DFT results

| Compound | Symmetry | Case | Functional | Transition-state energy for splitting CO by a learned potential, which relaxed the structures [eV] | Adsorption energy of whole CO by a learned potential, which relaxed the structures [eV] | Energy of CO's fragments side by side by a learned potential, which relaxed the structures [eV] |
|---|---|---|---|---|---|---|
| NdNiRuAs2 | P4/nmm | (112) surface | PET-MAD | -0.22 | -2.84 | -1.24 |
| TbNi4In(100) surface | F-43m, No. 216 | - | PET-MAD | -0.20 | -2.21 | -1.42 |